near-interface interstitial O atom in the SiO2-on-GaN(1-100) stack, depth of 0.5 Å in amorphous SiO2 from interface 1, 2 Si neighbor(s) in charge state 0, 2 Si neighbor(s) in charge state -2 by HISS (remark: one site in one model; a metastable level in HSE06; the defect moves or rebonds away from this site; the same calculation in HSE06 missed its lab check) => thermodynamic charge-state transition energy (0/-1) from the valence band top of GaN 3.81 eV
O on N's site with added H near the interface of Si3N4 on the polar faces of GaN, Ga-face GaN(0001)/Si3N4, interface no. 1, 1.4 Å on the GaN side by HISS (remark: one site in one model; a metastable level in HSE06; includes a wider rearrangement of the stack; the same calculation in HSE06 missed its lab check) => thermodynamic charge-state transition energy (+1/0) from the valence band top of GaN 1.26 eV
near-interface interstitial O atom in the Al2O3-on-GaN(0001) stack, 2.9 Å into a-Al2O3, interface 2 = N-face (000-1) GaN in contact with Al2O3, 2 Al + 1 O bonding in the 0 charge state, 4 Al bonding in the -2 charge state by r2SCAN meta-GGA (remark: one site in one model; its depth differs with its charge; the same calculation in HSE06 missed its lab check) => thermodynamic charge-state transition energy (0/-2) from the valence band top of GaN 0.31 eV